Computed values

Cl-terminated Si0.5Ge0.5(001)-(2×1) at the in-plane lattice parameter of Si (−2.0% strain), reaction H2(g) + Cl* → H* + HCl(g) (exchange with a surface group; the two bonds swap partners) at a surface Si atom, 2.36 nm² slab cell by transition-state theory on r2SCAN+rVV10 (remark: not checked against measurements; one random arrangement of the alloy) → common logarithm of the barrier-crossing frequency per free site, in s⁻¹, from the gas at 1 Torr and 400 °C -10.4, common logarithm of the barrier-crossing frequency per free site, in s⁻¹, from the gas at 1 Torr and 600 °C -7.0, common logarithm of the barrier-crossing frequency per free site, in s⁻¹, from the gas at 1 Torr and 800 °C -4.9, common logarithm of the barrier-crossing frequency per free site, in s⁻¹, from the gas at 1 Torr and 1000 °C -3.4
BHN(CH3)2* → N(CH3)2* + BH* on Mo(111) by r2SCAN+rVV10//rev-vdW-DF2 (remark: the same calculation in rev-vdW-DF2 missed its lab check) → intrinsic activation energy of the surface step, from the adsorbed reactant 0.76 eV